First-principles data

* gaseous AlCpH2, name: (cyclopentadienyl)dihydridoaluminium: binary-encounter-Bethe (BEB) theory on G0W0 levels//ωB97X-D3(BJ) (remark: not checked against measurements) electron-impact ionization rate coefficient (Maxwellian electrons, kT = 2 eV) 6.1e-16 m³/s, electron-impact ionization rate coefficient (Maxwellian electrons, kT = 3 eV) 4.3e-15 m³/s, electron-impact ionization rate coefficient (Maxwellian electrons, kT = 5 eV) 2.5e-14 m³/s, electron-impact ionization rate coefficient (Maxwellian electrons, kT = 10 eV) 1.2e-13 m³/s
* gaseous SbFCl, name: chlorofluoroantimony: binary-encounter-Bethe (BEB) theory on G0W0 levels//ωB97X-D3(BJ) (remark: not checked against measurements) electron-impact ionization rate coefficient (Maxwellian electrons, kT = 2 eV) 2.9e-16 m³/s, electron-impact ionization rate coefficient (Maxwellian electrons, kT = 3 eV) 2.1e-15 m³/s, electron-impact ionization rate coefficient (Maxwellian electrons, kT = 5 eV) 1.3e-14 m³/s, electron-impact ionization rate coefficient (Maxwellian electrons, kT = 10 eV) 6.4e-14 m³/s
* gaseous SbS, name: antimony monosulfide: binary-encounter-Bethe (BEB) theory on G0W0 levels//ωB97X-D3(BJ) (remark: not checked against measurements) electron-impact ionization rate coefficient (Maxwellian electrons, kT = 2 eV) 8.1e-16 m³/s, electron-impact ionization rate coefficient (Maxwellian electrons, kT = 3 eV) 4.8e-15 m³/s, electron-impact ionization rate coefficient (Maxwellian electrons, kT = 5 eV) 2.3e-14 m³/s, electron-impact ionization rate coefficient (Maxwellian electrons, kT = 10 eV) 9.2e-14 m³/s
* gaseous GaF3(thf), name: trifluoro(tetrahydrofuran)gallium: binary-encounter-Bethe (BEB) theory on G0W0 levels//ωB97X-D3(BJ) (remark: not checked against measurements) electron-impact ionization rate coefficient (Maxwellian electrons, kT = 2 eV) 1e-16 m³/s, electron-impact ionization rate coefficient (Maxwellian electrons, kT = 3 eV) 1.3e-15 m³/s, electron-impact ionization rate coefficient (Maxwellian electrons, kT = 5 eV) 1.3e-14 m³/s, electron-impact ionization rate coefficient (Maxwellian electrons, kT = 10 eV) 8.8e-14 m³/s
* gaseous TaCl3(OiPr)2, name: trichlorodiisopropoxotantalum: binary-encounter-Bethe (BEB) theory on G0W0 levels//ωB97X-D3(BJ) (remark: not checked against measurements) electron-impact ionization rate coefficient (Maxwellian electrons, kT = 2 eV) 6.2e-16 m³/s, electron-impact ionization rate coefficient (Maxwellian electrons, kT = 3 eV) 5.9e-15 m³/s, electron-impact ionization rate coefficient (Maxwellian electrons, kT = 5 eV) 4.3e-14 m³/s, electron-impact ionization rate coefficient (Maxwellian electrons, kT = 10 eV) 2.4e-13 m³/s
* gaseous IrH3, name: iridium trihydride: binary-encounter-Bethe (BEB) theory on G0W0 levels//ωB97X-D3(BJ) (remark: not checked against measurements) electron-impact ionization rate coefficient (Maxwellian electrons, kT = 2 eV) 5.3e-16 m³/s, electron-impact ionization rate coefficient (Maxwellian electrons, kT = 3 eV) 3.5e-15 m³/s, electron-impact ionization rate coefficient (Maxwellian electrons, kT = 5 eV) 1.9e-14 m³/s, electron-impact ionization rate coefficient (Maxwellian electrons, kT = 10 eV) 8e-14 m³/s
* gaseous Co(OH), name: hydroxocobalt: binary-encounter-Bethe (BEB) theory on G0W0 levels//ωB97X-D3(BJ) (remark: not checked against measurements; spin-contaminated) electron-impact ionization rate coefficient (Maxwellian electrons, kT = 2 eV) 3.3e-16 m³/s, electron-impact ionization rate coefficient (Maxwellian electrons, kT = 3 eV) 2.1e-15 m³/s, electron-impact ionization rate coefficient (Maxwellian electrons, kT = 5 eV) 1.1e-14 m³/s, electron-impact ionization rate coefficient (Maxwellian electrons, kT = 10 eV) 4.7e-14 m³/s
* gaseous SnH2I2, name: dihydridodiiodotin: binary-encounter-Bethe (BEB) theory on G0W0 levels//ωB97X-D3(BJ) (remark: not checked against measurements) electron-impact ionization rate coefficient (Maxwellian electrons, kT = 2 eV) 8.1e-16 m³/s, electron-impact ionization rate coefficient (Maxwellian electrons, kT = 3 eV) 6e-15 m³/s, electron-impact ionization rate coefficient (Maxwellian electrons, kT = 5 eV) 3.4e-14 m³/s, electron-impact ionization rate coefficient (Maxwellian electrons, kT = 10 eV) 1.5e-13 m³/s